First-principles data

[r2SCAN] MnRhPd2 (space group P4/mmm): Mn–Rh nearest-neighbor distance = 2.73 Å, smallest palladium–palladium separation d_min = 2.73 Å
[r2SCAN+rVV10] Br8 Li3 Np1 (space group C2/m): Li–Br nearest-neighbor distance = 2.58 Å, Np–Br nearest-neighbor distance = 2.69 Å
[r2SCAN+rVV10] RbAg2IrBr8 (space group P-1): Ir–Br nearest-neighbor distance = 2.45 Å, Ag–Br nearest-neighbor distance = 2.60 Å, Rb–Br nearest-neighbor distance = 3.39 Å
[r2SCAN] Ag4 Ga5 In2 (space group Immm): smallest gallium–gallium separation d_min = 2.61 Å, Ag–Ga nearest-neighbor distance = 2.68 Å, Ag–In nearest-neighbor distance = 2.87 Å
[r2SCAN+rVV10] Fe1 Ni2 Te6 (space group C2/m): Fe–Te nearest-neighbor distance = 2.56 Å, Ni–Te nearest-neighbor distance = 2.56 Å
[r2SCAN+rVV10] C14H18F2N6O6 (space group P-1): H–N nearest-neighbor distance = 1.01 Å, H–O nearest-neighbor distance = 1.01 Å, C–H nearest-neighbor distance = 1.08 Å, C–O nearest-neighbor distance = 1.22 Å, C–N nearest-neighbor distance = 1.32 Å, smallest carbon–carbon separation d_min = 1.35 Å
[r2SCAN] Ag2 Y3 Zn2 (space group C2/m): smallest zinc–zinc separation d_min = 2.42 Å, Ag–Zn nearest-neighbor distance = 2.79 Å, Y–Zn nearest-neighbor distance = 2.87 Å
[r2SCAN+rVV10] Se2 Sr1 Te1 (space group Cmc21): Te–Se nearest-neighbor distance = 2.59 Å, Sr–Se nearest-neighbor distance = 3.15 Å
[r2SCAN] C5 Mo1 Ti4 (space group R-3m): Ti–C nearest-neighbor distance = 2.15 Å, Mo–C nearest-neighbor distance = 2.17 Å
[r2SCAN+rVV10] GaCm3Br3 (space group Pm-3m): d_NN(Cm–Br) = 2.94 Å, Ga–Cm nearest-neighbour distance = 2.94 Å
[r2SCAN+U] CoGaRhO4 (space group P4122): Ga–O nearest-neighbor distance = 1.86 Å, Rh–O nearest-neighbor distance = 2.04 Å, Co–O nearest-neighbor distance = 2.07 Å
[r2SCAN] Sb2 Si1 V4 (space group I4/mcm): smallest silicon–silicon separation d_min = 2.36 Å, V–Si nearest-neighbor distance = 2.51 Å, V–Sb nearest-neighbor distance = 2.71 Å